{"formula": "GaMe3 adsorbed on bare monoclinic ZrO2(-111)", "case": "coverage 0.75 per nm², intact", "xc": "r2SCAN+rVV10", "shortest C_ads–Zr_surf bond distance [angstrom]": 2.90, "shortest Ga_ads–O_surf bond distance [angstrom]": 2.01, "largest Δd(Ga-C) on adsorption [angstrom]": 0.045}
{"formula": "In-Ga-Zn oxide (amorphous, 1:2:1 metal atomic ratio)", "case": "O atom (bonded to 2 Ga and 1 Zn at 1.80 to 1.95 Å), defect-free, quenched sample 3", "xc": "r2SCAN with semicore states", "remark": "such values missed their lab check; a learned potential made the glass", "¹⁷O NMR quadrupolar coupling parameter C_Q [MHz]": 5.20}
{"formula": "silanol-terminated (101) alpha-cristobalite SiO2 with 4.9 Q³ Si-OH sites per nm²", "case": "ordered monolayer of the silanetriol C2H8O3Si (O-H* + R-Si(OH)3 → O-Si(OH)2R* + H2O, R = ethyl), 2.45 molecules per nm², 1 per cell", "xc": "BEEF-vdW on rev-vdW-DF2 geometries", "remark": "not checked against measurements; the silanes aren't cross-linked", "reaction energy per molecule relative to the uncoated surface and gas-phase molecules (negative = favorable) [eV]": -0.74}
{"formula": "gas-phase dissociative ionization e⁻ + SiH2(SiMe3) → SiH(SiMe3)⁺ + H + 2 e⁻", "xc": "CCSD(T)//ωB97X-D3(BJ)", "remark": "not checked against measurements", "thermodynamic threshold (T = 0 K) [eV]": 10.66}
{"formula": "cubic C", "sg": "Fd-3m, no. 227", "case": "vacancy-assisted diffusion of substitutional N on C sites, path: the lowest for long-range travel, charge 0", "xc": "DFT-r2SCAN", "remark": "this method missed its lab check", "lowest principal component of the activation elastic dipole tensor, transition state minus the orientation average of the ground state (positive if the crystal expands) [eV]": -32.3, "second-largest eigenvalue of the migration dipole tensor P_sad − ⟨Pgs⟩, ground state averaged over its orientations, positive sign for dilation [eV]": 4.3, "largest principal value of the saddle-point elastic dipole tensor relative to the orientationally averaged ground-state dipole tensor (positive for lattice expansion) [eV]": 12.2}
{"formula": "MgO", "sg": "Fm-3m", "case": "Zr on Mg's site, in its lowest form at each charge", "xc": "DFT-HSE06", "remark": "the supercell may bias an open shell's anisotropy; not checked against measurements", "Fermi level above EV at which the stable charge state changes between +1 and 0, for a hydrostatic volume change of -1.5% [eV]": 5.881, "Fermi level above EV at which the stable charge state changes between +1 and 0, for a hydrostatic volume change of +1.5% [eV]": 5.848, "(+1/0) transition level above the valence band maximum under -2% biaxial (001) in-plane strain, for the lowest-energy orientation [eV]": 5.819, "(+1/0) transition level above the valence band maximum under +2% biaxial (001) in-plane strain, for the lowest-energy orientation [eV]": 5.846, "(+1/0) charge transition level above the VBM at -1% strain under uniaxial stress along [110], most favorable defect orientation [eV]": 5.832, "(+1/0) charge transition level above the VBM at +1% strain under uniaxial stress along [110], most favorable defect orientation [eV]": 5.816}
{"formula": "amorphous In-Ga-Zn oxide (In:Ga:Zn = 10:1:1)", "case": "In atom (bonded to 5 O; 3.85 Å from the defect) at an O vacancy holding one H (charge +1; as H on metal; the missing O was bonded to 3 In and 1 Zn; nearest metals In at 2.1 Å, In at 2.2 Å, Zn at 2.4 Å, In at 2.8 Å and In at 3.4 Å)", "xc": "DFT-r2SCAN", "remark": "not checked against measurements; a learned potential made the glass; without the cell's charged background, about 0.2 eV higher per unit of positive charge; with the core hole its sign may differ", "In 1s BE shift (initial state only) vs. mean In BE of the defect-free film [eV]": 0.07, "initial-state ΔBE(In 1s) vs. the same atom without the defect [eV]": 0.15}
{"formula": "monoclinic CuAl", "sg": "C2/m, no. 12", "case": "stoichiometric crystal, cell with β = 125°", "xc": "r2SCAN + transition-state theory with r2SCAN vibrations", "remark": "this method missed its lab check on diffusion in compounds; leaves out a mechanism that could be faster; a lower path may exist", "Ea of the formula-unit net-transport diffusivity (not tracer) at 300 °C, ∥ a [eV]": 1.97, "common logarithm of the a-axis net-transport diffusivity (not the tracer value) of whole formula units in cm²/s at 100 °C": -27.2, "common logarithm of the a-axis net-transport diffusivity (not the tracer value) of whole formula units in cm²/s at 300 °C": -17.9, "common logarithm of the a-axis net-transport diffusivity (not the tracer value) of whole formula units in cm²/s at 400 °C": -15.3, "D0 for net transport of whole formula units (not tracer), ∥ a [cm²/s]": 0.3, "ΔV* for diffusion of whole formula units ∥ a (net transport, not tracer) [atomic volumes]": 0.91}
{"formula": "reaction Ru(dmbd)(CO)3* → Ru(CO)3* + dmbd* on Ru(0001) precovered with 7.5 O per nm²", "case": "1.59 nm² cell, dmbd: 2,3-dimethylbutadiene", "xc": "harmonic transition-state theory on optB88-vdW//rev-vdW-DF2", "remark": "the same calculation in rev-vdW-DF2 missed its lab check on clean surfaces' barriers; an adsorbed state may be short-lived; a lower path may have been missed; only an estimate, as no saddle converged; may be too fast, as any rise to the separated fragments isn't counted", "log10 of the forward rate constant in s⁻¹ at 200 °C": -0.6, "log10 of the forward rate constant in s⁻¹ at 300 °C": 2.2, "log10 of the forward rate constant in s⁻¹ at 400 °C": 4.2}
{"formula": "amorphous SiBCN containing 8 atomic percent hydrogen (modeled as Si28B24N54C8H10)", "case": "reaction Si-C + H2 → Si-H + H-C of one molecule with one Si-C bond, at one 1.82 Å bond picked for a low transition state, with the attacked Si bonded to 3 N and 1 C, and the leaving C to 1 B and 2 Si at angles of 106° and 133° to the bond", "xc": "PBE0-D3(BJ) on r2SCAN+rVV10 geometries", "remark": "the glass is a bond-switching model; this glass's gap and easiest reactions may be those of defects; the attacked bond doesn't fully break", "calculated gamma-point energy gap of the simulation cell at the TS geometry [eV]": 3.71, "calculated cell bandgap at the Γ point after the reaction [eV]": 4.23}
{"formula": "a-Al2O3 with a surface OH coverage of 7.2 per nm²", "case": "reaction O-H* + IiPr → O* and (IiPr·H)* (IiPr = 1,3-diisopropylimidazol-2-ylidene), 2.22 nm² cell", "xc": "optB88-vdW//r2SCAN+rVV10", "remark": "not checked against measurements; one patch of a glass that a learned potential made; the path is probably at a poor site; the slab has a lower form", "reaction energy with the products still adsorbed, referenced to the separated reactants [eV]": -2.13}
{"formula": "In-Ga-Zn oxide (amorphous, 2:1:1 metal atomic ratio)", "case": "In atom (bonded to 6 O; to 5 O without the defect; 2.83 Å from the defect) at interstitial H (charge -1; as a hydroxyl; nearest metals Zn at 2.5 Å, Ga at 2.8 Å, In at 2.8 Å, In at 3.0 Å and In at 3.0 Å)", "xc": "DFT-r2SCAN", "remark": "such values missed their lab check, which had only other elements; a learned potential made the glass; it may ionize in a larger cell; metals trap two of the electrons, and in HSE06 such forms are almost never as stable as charge +1", "QCC C_Q for In-115 [MHz]": -126, "ηQ": 0.68}
{"formula": "a-C:H (36% H) containing one added Ca atom", "case": "Fermi level at mid-gap", "xc": "r2SCAN+rVV10 on r2SCAN geometries", "remark": "not checked against measurements; the glass is a bond-switching model; charge or spin leaves the guest in some cells", "thermodynamically stable charge state [e]": 1}
{"formula": "gaseous MoCl5(NHMe2)", "case": "name: pentachloro(dimethylamine)molybdenum", "xc": "r2SCAN-D4//ωB97X-D3(BJ)", "remark": "not checked against measurements; a ground state's spin is unsure", "adiabatic ionisation potential (AIP) [eV]": 8.24}
{"formula": "polar orthorhombic (Pca21) ZrO2 with Ti on 9.38% of the cation sites", "case": "stress-free, one quasi-random Zr29Ti3O64 cell", "xc": "r2SCAN+rVV10", "cell volume normalised by the number of cation sites [Å^3]": 33.60, "mean polar displacement of the anions from their fluorite sites [angstrom]": 0.259}
{"formula": "wurtzite GaN doped with 8.33% Lu on the cation sites", "case": "(0001) film at +1% biaxial strain, one quasi-random Ga44Lu4N48 cell, uniform polarization reversal through the layered hexagonal structure", "xc": "r2SCAN+rVV10", "average anion displacement relative to the cations [angstrom]": 1.223, "effective charge of an anion over its travel [e]": -3.01}
{"formula": "CHC adlayer on Si-terminated Mo5Si3(110)", "case": "1.01 nm² cell", "xc": "r2SCAN+rVV10//rev-vdW-DF2", "remark": "not checked against measurements", "average formation energy per adsorbate at a coverage of 1.0 nm⁻², relative to gas-phase CH4 and H2 [eV]": 3.08, "average formation energy per adsorbate at a coverage of 3.0 nm⁻², relative to gas-phase CH4 and H2 [eV]": 3.27, "average formation energy per adsorbate at a coverage of 4.0 nm⁻², relative to gas-phase CH4 and H2 [eV]": 3.42}
{"formula": "cubic Y2O3", "sg": "Ia-3, no. 206", "case": "oxygen divacancy, charge +1, spin 1/2, about C2 symmetry, nucleus: O with 4 Y at 2.25 to 2.36 Å, 4.72 Å from the atom with the most spin, mean of 2 alike", "xc": "PBEsol on HSE06 geometries", "isotropic ¹⁷O hyperfine constant A_iso [MHz]": -2.67, "A_dip(¹⁷O) (A∥ = A_iso + 2A_dip) [MHz]": -0.88, "electric quadrupole interaction constant eQV_zz/h of O-17 [MHz]": 0.49, "local spin population from Voronoi analysis [electrons]": 0.017}
{"formula": "P42/nmc tetragonal HfO2:(Gd,F), Gd on 6.25% of cation sites, F on 3.12% of anion sites", "case": "stress-free, one quasi-random Hf30Gd2O62F2 cell", "xc": "DFT-r2SCAN", "remark": "not checked against measurements; the tetragonal cell is distorted, and is tetragonal only on average", "shortest cell edge in the pseudocubic setting [angstrom]": 5.092, "bpc (apc ≤ bpc ≤ cpc) [angstrom]": 5.109, "max(apc, bpc, cpc) [angstrom]": 5.221}
{"formula": "intermediate formed when AlF3 undergoes gas-phase ligand exchange with Al(CH3)2Cl to yield AlClF2 and Al(CH3)2F", "case": "singlet, with both the old and the new bonds", "xc": "ωB97M-V//ωB97X-D3(BJ)", "remark": "not checked against measurements", "H_rel (298 K, separated reactants as zero) [kJ/mol]": -176.4}
{"formula": "3C-SiC", "sg": "F-43m, no. 216", "case": "Ir atom occupying a C lattice site, charge +1", "xc": "PBEsol (partly with r2SCAN force constants) + T-matrix", "remark": "not checked against measurements; the defect's scattering is probably a little low; a weak resonance can come from the cell's size; from a small supercell, whose images affect the defect strongly", "ν_res for phonon scattering [THz]": 2.6}
{"formula": "near-interface N_O plus F in an a-Al2O3/a-InGaZnO4 stack", "case": "0.2 Å into the amorphous InGaZnO4 from interface 1", "xc": "DFT-r2SCAN", "remark": "one site in one model; one charge is only metastable; the glass itself may hold the carrier; includes a wider rearrangement of the stack; its depth differs with its charge; the same calculation in HSE06 missed its lab check", "thermodynamic transition level ε(+4/+3) relative to the valence band maximum of amorphous InGaZnO4 [eV]": 2.24, "thermodynamic transition level ε(+4/+1) relative to the valence band maximum of amorphous InGaZnO4 [eV]": 1.74}
{"formula": "cubic RuAl", "sg": "Pm-3m, no. 221", "case": "self-supporting film (orientation (110), thickness 0.63 nm), 3 atomic layers, with 7.9 O atoms/nm² adsorbed in an ordered layer on the top face, 300 K, current along [001]", "xc": "PBEsol on rescaled r2SCAN geometries", "remark": "not checked against measurements; functionals differ widely on its moments", "G_ball/W [G₀/nm]": 9.71, "Sharvin conductance per unit cross section GSh/A [×10¹⁵ S/m²]": 1.19, "per-area ballistic conductance ratio (G/A)/(G/A)_bulk": 0.931, "ratio of electrical conductivity to that of the bulk for a common constant relaxation time": 0.657, "ballistic conductance ratio G/G_clean (same crystallographic direction)": 1.10}
{"formula": "perovskite (SrZrO3)_8 containing 2 substitutional Ca at Sr positions", "case": "one quasi-random cell, stress-free, space group P21/m, pseudocubic axes a ≤ b ≤ c, single domain at 0 K and fixed strain", "xc": "DFT (LDA)", "remark": "the same calculation in r2SCAN+rVV10 missed its lab check", "average static dielectric constant": 33.5, "static k-value in the a direction": 38.6, "static εr along b": 33.3, "static relative permittivity along the c axis": 28.6}